Computed values

formula & symmetry & case & functional & remark & result \\
\hline
polar orthorhombic (Pca21) ZrO2 & - & coherent with the (001) plane of the polar phase at 0% biaxial strain, in its own most stable orientation & HSE06 on r²SCAN+rVV10 geometries & not checked against measurements & energy relative to the polar orthorhombic Pca2_1 film 0.0 meV per formula unit \\
a-SiO2 with 4.1 OH/nm² & - & reaction OH* + MeSO3H → O3SMe* + H2O (surface group's replacement), lateral cell area of 1.45 nm² & ωB97M-V//r²SCAN+rVV10 & not checked against measurements; one patch of a glass that a learned potential made & activation energy from the adsorbed state 0.94 eV; E_TS − E(separated reactants) -0.19 eV; E_b,rev referenced to the adsorbed products 0.73 eV \\
β-Si3N4(0001) bearing 6.0 NH2 groups and 6.0 NH groups per nm² & - & reaction N-H* + SiMe3(NEt2) → N-SiMe3* + HNEt2 (first ligand exchange), lateral cell area of 1.50 nm² & rev-vdW-DF2//r²SCAN+rVV10 & r2SCAN+rVV10 missed its lab check on barriers; a higher saddle may lie on the way; includes a rearrangement after desorption & E_a,overall incl. desorption (largest energy increase from any state to a later one) 1.77 eV \\
CH2C(O)O* → CH2* + CO2* on Mo(111) & - & - & rev-vdW-DF2 & - & C–C distance at the transition state (breaking bond) 2.54 Å; ν‡ (magnitude of the imaginary frequency, fixed slab) 97 1/cm; total net Bader charge of the adsorbed species in the TS geometry -1.75 e; ZPE correction to the forward barrier -0.12 eV \\
CH3CH(CH3)O* → CH3C(CH3)O* + H* on Cu(111) & - & - & RPBE//rev-vdW-DF2 & not checked against measurements & reaction energy with each species adsorbed separately 0.22 eV \\
gaseous NHiPr & - & name: isopropylaminyl radical & ωB97M-V//ωB97X-D3(BJ) & not checked against measurements; spin-contaminated & vertical IE 9.91 eV \\
gaseous GeH3Ph & - & name: phenylgermane & binary-encounter-Bethe (BEB) theory on Hartree-Fock orbitals with an ωB97M-V threshold & not checked against measurements & peak total electron-impact ionisation cross-section 16.8 Å²; peak position of the electron-impact ionization cross section 70 eV \\
loss of one Cl atom from adsorbed SiCl2CH3 to the surface, forming SiClCH3* and Cl*, on Si-terminated Mo3Si(110) & - & - & optB88-vdW//rev-vdW-DF2 & the same calculation in rev-vdW-DF2 missed its lab check & reaction barrier measured from the adsorbed reactant 0.29 eV \\
isolated system of one neutral titanium atom and one neutral platinum atom & - & head-on impact, CM-frame energies, lowest electronic state obtained & scalar-relativistic PBE0 & not checked against measurements & r_min(E = 300 eV) 0.853 Å; r_min(E = 1000 eV) 0.636 Å; r_min(E = 3000 eV) 0.4543 Å \\
dissociation of adsorbed SiHF3 into adsorbed SiHF2 and adsorbed F on the Si-terminated (021) surface of C49-TiSi2 (indexed with a < c < b) & - & - & RPBE//rev-vdW-DF2 & not checked against measurements & reaction energy with each species adsorbed separately 0.05 eV \\
C2H5* decomposition to CH3CH* + H* over Mo/N-terminated β-Mo2N(001) & - & - & r²SCAN+rVV10//rev-vdW-DF2 & not checked against measurements & reaction energy with each species adsorbed separately -0.02 eV \\
gaseous Htfac & - & name: trifluoroacetylacetone (enol) & binary-encounter-Bethe (BEB) theory on Hartree-Fock orbitals with an ωB97M-V threshold & not checked against measurements & total electron ionization cross section at 70 eV 13.5 Å²; total electron ionization cross section at 100 eV 14.2 Å²; total electron ionization cross section at 200 eV 12.5 Å²; total electron ionization cross section at 500 eV 7.96 Å²; total electron ionization cross section at 1000 eV 4.99 Å² \\
Al3Sc & Pm-3m & Na migration by the vacancy mechanism, on Al's site, paired with a vacancy of Al, rich limits set by the pure elements or spontaneous vacancies, ignoring other compounds & r2SCAN & this method missed its lab check; diffusion in real samples may be far faster & activation energy of diffusion with equilibrium vacancies, Al-rich 2.58 eV; activation energy of diffusion with equilibrium vacancies, Sc-rich 1.93 eV \\
gaseous ZnCl(OiPr) & - & name: chloro(isopropoxo)zinc & ωB97M-V//ωB97X-D3(BJ) & not checked against measurements & vertical IE 9.80 eV; adiabatic EA 0.77 eV; VDE of the anion 2.16 eV \\
S-decorated O vacancy near the interface of amorphous Al2O3 on amorphous InGaZnO4 & - & 5.1 Å into the a-Al2O3 from interface 1 & HSE06 & one site in one model; this method missed its lab check & +2/0 trap level above the valence band edge of amorphous InGaZnO4 1.92 eV \\
step in which adsorbed CH2C(CH)O and adsorbed O react to give adsorbed CHC(CH)O and adsorbed OH on Ru(10-15) & - & - & optB88-vdW//rev-vdW-DF2 & the same calculation in rev-vdW-DF2 missed its lab check & E_TS − E_IS, with the reactants adsorbed separately as the initial state 1.69 eV \\
cubic TiN (titanium nitride) & Fm-3m & close-packed A-type step (square microfacet) on the N-terminated (111) surface, 1 ML step without reconstruction, from vicinal (335) (w_terrace = 9.5 Å), 2nd most stable step-edge termination at mid-range μ in PBEsol, CN_min = 3 (Ti), ΔN_N = −1.3 per period referenced to bulk and terraces & LDA on rescaled PBEsol geometries & the same calculation in r2SCAN+rVV10 missed its lab check; the unreconstructed terrace may be unstable against steps & step formation energy per period at chemical potentials midway between the elemental limits -847 meV; step formation energy β per unit length (chemical potentials halfway between the elemental limits) -286.6 meV/Å; step formation energy per period in the Ti-rich limit (μ_Ti of pure Ti) -3752 meV; step formation energy per period in the N-rich limit (μ_N of pure N) 2057 meV \\
tetragonal Ta2Be & I4/mcm & (110)-oriented single crystal, current direction [001], completely diffuse boundary scattering at the surfaces & r²SCAN + a Boltzmann size-effect model & not checked against measurements; its bulk resistivity comes from a calculation that missed its lab check & ρ(295 K) of a square wire, w = h = 5 nm 35.4 μΩ·cm; ρ(295 K) of a square wire, w = h = 10 nm 29.0 μΩ·cm; ρ(295 K) of a square wire, w = h = 20 nm 25.7 μΩ·cm \\
amorphous multicomponent oxide with In, Ga and Zn cations in a mole ratio of 1:3:6 & - & O atom (bonded to 1 Ga and 3 Zn at 1.86 to 2.03 Å), quenched structure 2, no defects & r²SCAN with semicore states & such values missed their lab check; a learned potential made the glass & electric quadrupole coupling constant C_Q of the O-17 nucleus -1.66 MHz \\
Ir(111), with a quarter layer of O in fcc hollows (2×2), after adsorbing 11.8 Cl per nm² & - & reaction 1/2 Cl2(g) → Cl(surface), A = 1.02 nm² per surface cell & rev-vdW-DF2//r²SCAN+rVV10 & r2SCAN+rVV10 missed its lab check; a rebuilt layer, which a real surface needn't reach; r2SCAN+rVV10's magnetism here may be an artefact & coverage-averaged reaction energy, 0 → this coverage -0.98 eV; coverage-averaged reaction energy, 7.9 nm⁻² → this coverage -0.59 eV \\
amorphous In-Ga-Zn oxide (In:Ga:Zn = 3:1:1) & - & In atom (neighbours O at 2.10, 2.11, 2.21, 2.23 and 2.36 Å; nearest metal Ga at 3.10 Å; 1.71 Å from the defect) at an O vacancy (charge +1; the missing O was bonded to 2 In and 1 Ga; nearest metals In at 1.7 Å, Ga at 2.0 Å, In at 2.3 Å, In at 3.0 Å and In at 3.4 Å) & r2SCAN & not checked against measurements; a learned potential made the glass; it may ionize in a larger cell; this method's Ga and In couplings were 30 to 70% too small in two measured radicals; the isotropic part lacks core polarization; this form is never the stable one in HSE06 & ¹¹⁵In Fermi contact hyperfine coupling 1574 MHz; ¹¹⁵In hyperfine coupling tensor principal component (smallest in magnitude) 1529 MHz; principal value of A(¹¹⁵In) with the second-largest magnitude 1531 MHz; ¹¹⁵In hyperfine interaction along the principal axis of strongest coupling 1661 MHz \\
gaseous LaCl2Br & - & name: bromodichlorolanthanum & B2GP-PLYP-D3(BJ)//ωB97X-D3(BJ) & not checked against measurements & adiabatic ionization energy 9.75 eV; EA (vertical) 1.43 eV; adiabatic EA 1.51 eV; VDE of the anion 1.63 eV \\
dangling bond on a Si atom back-bonded to three Si, near the interface between SiO2 and Si-strained Si0.75Ge0.25(001) & - & 0.8 Å into the Si0.75Ge0.25 from interface 2, total charge 0, reaction: Si• + H2O → Si-OH + H & r2SCAN & one path at one site in one model; the bonds that change differ from those named; the released atom ends up bonded, not free; the reactants have a lower arrangement; not checked against measurements & relative energy of the initial state (zero: separated neutral dangling bond and H2O gas molecule) -0.09 eV \\
reaction of Si(NH2)3(N(CH3)2) with HF in water to form CH3(NHCH3) and SiF(NH2)3 & - & 1 M undissociated species in pure water, implicit solvent only & PBE0-D3(BJ)/SMD//B3LYP-D4 & checked against only a few measurements; the continuum hydrates HF too weakly & free energy of reaction ΔG_r (T = 25 °C) -110.3 kJ/mol \\